* orthorhombic Nb₄Ni in Fmmm, #69: DFT (r2SCAN) volume 16 Å³ per atom
* monoclinic BaScBSe₄ in P2₁/m, #11: DFT (r2SCAN) electrons per atom (filled shells, Ba 5p) 6.0, band centre from the valence band top (filled shells, Ba 5p) -13.44 eV, electrons per atom (filled shells, Sc 3d) 1.6, electrons per atom (filled shells, B 2p) 2.3, electrons per atom (filled shells, Se 4p) 4.7, band centre from the valence band top (filled shells, Se 4p) -2.77 eV
* Ni2(OH)3Cl in R-3m: hybrid DFT (HSE06) theoretical least direct gap 4.72 eV
* cubic CsRb₂IrH₆ in Fm3̄m, #225: DFT (r2SCAN) formation energy -0.4 eV per atom
* monoclinic VPd₆Cu₂ in C2/m, #12: DFT (r2SCAN) mean Bader basin volume (V) 9.8 Å³, mean Bader basin volume (Pd) 15.6 Å³, mean Bader basin volume (Cu) 11.5 Å³
* monoclinic Pd₈AuGa₂ in C2/m, #12: DFT (r2SCAN) interband ε2 (0.5 eV) 66, interband ε2 (0.75 eV) 54, interband ε2 (1 eV) 45, interband ε2 (1.25 eV) 32, interband ε2 (1.5 eV) 26, interband ε2 (2 eV) 17
* orthorhombic Y₂CoIrZn in Imm2, #44: DFT (r2SCAN) nearest neighbours (Co–Ir) 2.42 Å, nearest neighbours (Co–Zn) 2.56 Å, nearest neighbours (Y–Co) 2.85 Å
* La2YRh in Cmcm: DFT (r2SCAN) electrons per atom (filled shells, La 5d) 2.3, band centre from the Fermi level (filled shells, La 5d) -1.46 eV, electrons per atom (filled shells, La 4f) 0.1, band centre from the Fermi level (filled shells, La 4f) -1.56 eV, electrons per atom (filled shells, Y 4d) 1.7, band centre from the Fermi level (filled shells, Y 4d) -1.27 eV
* cubic zinc indium selenide (ZnIn₂Se₄) in Fd3̄m, #227: r2SCAN+rVV10 formation energy -0.7 eV per atom
* rhombohedral TlAcTe₂ in R3̄m, #166: hybrid DFT (HSE06) theoretical band gap 1.7 eV
* rhombohedral Pu(BH₄)₂ in R3̄m, #166: DFT (r2SCAN) reflectance (450 nm) 9 %, reflectance (550 nm) 9 %, reflectance (633 nm) 11 %, reflectance (650 nm) 11 %
* NaCaPO4 in Cmcm: DFT (r2SCAN) electron density of states mass 0.50 m_e, effective density of conduction states at 300 K 9e+18 per cm³, distance to the next conduction band 1.16 eV, hole mass 4.7 m_e, hole density of states mass 6.9 m_e, effective density of valence states at 300 K 4.5e+20 per cm³